According to r²SCAN+rVV10, amorphous 48PbO–17GeO<sub>2</sub>–35TeO<sub>2</sub> (mol%) (remark: a learned potential made the glass) has a mass density (ρ) of 6.703 g cm⁻³, an elastic modulus (E) of 32.5 GPa, a mean cationic coordination number ⟨CN⟩ of 4.53, a mean bond length ⟨d⟩ of 2.204 Å and a formation energy of -1.34 eV per atom.
At the r²SCAN+rVV10 level, amorphous 62.9SnO<sub>2</sub>–25.8Ga<sub>2</sub>O<sub>3</sub>–11.3HfO<sub>2</sub> (mol%) (remark: a learned potential made the glass) shows a mass density (ρ) of 6.531 g cm⁻³, an elastic modulus (E) of 134 GPa, a mean cationic coordination number ⟨CN⟩ of 5.55, a mean bond length ⟨d⟩ of 2.019 Å and a formation energy of -2.02 eV per atom.
At the r²SCAN+rVV10 level, amorphous 41SnO<sub>2</sub>–36ZnO–23MgO (mol%) (remark: a learned potential made the glass) shows a mass density (ρ) of 5.748 g cm⁻³, an elastic modulus (E) of 124 GPa, a mean cationic coordination number ⟨CN⟩ of 5.15, a mean bond length ⟨d⟩ of 2.040 Å and a formation energy of -1.94 eV per atom.
According to a learned potential, amorphous Si52La48 oxide has a mass density (ρ) of 4.467 g cm⁻³, a number density of 67.84 atoms/nm³ and a mean cationic coordination number of 5.615.
At the r²SCAN+rVV10 level, amorphous As<sub>15</sub>Se<sub>66</sub>Te<sub>19</sub> (remark: a learned potential made the glass) shows a mass density (ρ) of 4.682 g cm⁻³, an elastic modulus (E) of 14.3 GPa, a mean coordination number of 2.21, a mean bond length ⟨d⟩ of 2.479 Å and a formation energy of 0.0511 eV per atom.
At the r²SCAN level, amorphous Co<sub>67</sub>Fe<sub>20</sub>B<sub>13</sub> (remark: a learned potential made the glass) shows a mass density (ρ) of 8.299 g cm⁻³, a mean coordination number of 12.3, a mean bond length ⟨d⟩ of 2.456 Å and a formation energy of 0.0441 eV per atom.
According to r²SCAN+rVV10, amorphous 94.7ZrO<sub>2</sub>–5.3La<sub>2</sub>O<sub>3</sub> (mol%) (remark: a learned potential made the glass) has a mass density (ρ) of 5.651 g cm⁻³, an elastic modulus (E) of 130 GPa, a mean cationic coordination number ⟨CN⟩ of 6.70, a mean bond length ⟨d⟩ of 2.186 Å and a formation energy of -3.68 eV per atom.
According to r²SCAN, amorphous Ni<sub>66</sub>Mo<sub>25</sub>B<sub>9</sub> (remark: a learned potential made the glass) has a mass density (ρ) of 9.244 g cm⁻³, a mean coordination number of 12.0, a mean bond length ⟨d⟩ of 2.513 Å and a formation energy of 0.0618 eV per atom.
At the r²SCAN+rVV10 level, amorphous Ge15Te85 (remark: a learned potential made the glass) shows a mass density (ρ) of 5.548 g cm⁻³, an elastic modulus (E) of 19.2 GPa, a mean coordination number of 2.44, a mean bond length ⟨d⟩ of 2.746 Å and a formation energy of 0.0931 eV per atom.
At the r²SCAN+rVV10 level, amorphous 36ZrO<sub>2</sub>–31.5SiO<sub>2</sub>–12.4La<sub>2</sub>O<sub>3</sub>–20.2HfO<sub>2</sub> (mol%) (remark: a learned potential made the glass) shows a mass density (ρ) of 5.571 g cm⁻³, an elastic modulus (E) of 103 GPa, a mean cationic coordination number ⟨CN⟩ of 5.86, a mean bond length ⟨d⟩ of 2.137 Å and a formation energy of -3.51 eV per atom.
At the r²SCAN+rVV10 level, amorphous Sb47Ge23Te30 (remark: a learned potential made the glass) shows a mass density (ρ) of 5.830 g cm⁻³, an elastic modulus (E) of 30.3 GPa, a mean coordination number of 3.06, a mean bond length ⟨d⟩ of 2.783 Å and a formation energy of 0.0877 eV per atom.
At the r²SCAN+rVV10 level, amorphous Hf91Al9 oxide (remark: a learned potential made the glass) shows a mass density (ρ) of 8.884 g cm⁻³, an elastic modulus (E) of 141 GPa, a mean cationic coordination number ⟨CN⟩ of 6.13, a mean bond length ⟨d⟩ of 2.079 Å and a formation energy of -3.68 eV per atom.